First-principles data

- monoclinic HfO2 in P21/c, N on O's site next to N on O's site, on the O site with 3 Hf neighbours at a mean 2.08 Å and the O site with 3 Hf neighbours at a mean 2.08 Å, net spin 2 μB at charge +2 and 1 μB at charge +1: r2SCAN meta-GGA (remark: the spin is unsure; such energies were too low in their lab check) vertical photoluminescence energy for electron capture at charge +2 1.64 eV, vertical electron photoionization energy of the defect in charge state +1 3.97 eV
- theta-aluminum oxide, nitrogen incorporated on the oxygen sublattice, on the O site with 3 Al neighbours at a mean 1.79 Å, net spin 0 μB at charge +1 and 1 μB at charge 0: HISS (remark: a lower electronic state was found; such values missed their lab check) vertical photoluminescence energy for electron capture at charge +1 0.88 eV, vertical photoionization energy for hole emission from charge state +1 6.96 eV
- carbon in Fd-3m, cubic, complex formed by a beryllium substitutional and an oxygen substitutional, net spin 0 μB at charge 0 and 1 μB at charge -1: r2SCAN meta-GGA (remark: such energies were too low in their lab check) vertical photoluminescence energy for electron capture at charge 0 1.53 eV, vertical electron photoionization energy of the defect in charge state -1 3.26 eV, vertical optical emission energy, defect to valence band, charge -1 before capture 1.10 eV, vertical photoionization energy for hole emission from charge state 0 2.83 eV
- HZO in Pc, monoclinic, native oxygen interstitial, net spin 1 μB at charge +1 and 0 μB at charge 0: HISS (remark: one charge is never the lowest (negative U); such values missed their lab check) vertical photoluminescence energy for electron capture at charge +1 3.75 eV
- rutile SnO2 in P42/mnm, Ni on Sn's site, net spin 1 μB at charge +1 and 0 μB at charge 0: HISS (remark: such values missed their lab check) vertical photoluminescence energy for electron capture at charge +1 1.81 eV, vertical photoionization energy for hole emission from charge state +1 2.24 eV
- gallium(III) nitride, complex formed by magnesium incorporated on the gallium sublattice and a nitrogen vacancy, net spin 0 μB at charge +2 and 1 μB at charge +1: HSE06 hybrid DFT (remark: one charge is never the lowest (negative U); such energies were too low in their lab check) vertical photoluminescence energy for electron capture at charge +2 1.40 eV, vertical photoionization energy for hole emission from charge state +2 1.81 eV
- silicon, complex formed by a germanium substitutional and a tellurium substitutional, net spin 1 μB at charge +1 and 0 μB at charge 0: HSE06 hybrid DFT (remark: depends on the cell's size; such energies were too low in their lab check) vertical photoluminescence energy for electron capture at charge +1 0.11 eV, vertical electron photoionization energy of the defect in charge state 0 0.14 eV, vertical optical emission energy, defect to valence band, charge 0 before capture 1.00 eV, vertical photoionization energy for hole emission from charge state +1 1.03 eV
- wurtzite AlN in P63mc, Fe on Al's site, net spin 4 μB at charge +1 and 5 μB at charge 0: r2SCAN meta-GGA (remark: such energies were too low in their lab check) vertical photoluminescence energy for electron capture at charge +1 3.93 eV, vertical photoionization energy for hole emission from charge state +1 0.98 eV